crystal	system	theory	remark	a_iso(⁶⁷Zn) [MHz]	⁶⁷Zn dipolar hyperfine coupling T (A∥ = a_iso + 2T) [MHz]
wurtzite zinc oxide	Li–Na defect pair (Li(Zn)–Na(Zn)), charge -1, spin 1/2, about C1 symmetry, nucleus: Zn with 4 O at 1.95 to 1.99 Å, 4.7 Å from the atom with the most spin	DD-PBE0 on HSE06 geometries	the isotropic part lacks core polarization	-2.25	0.85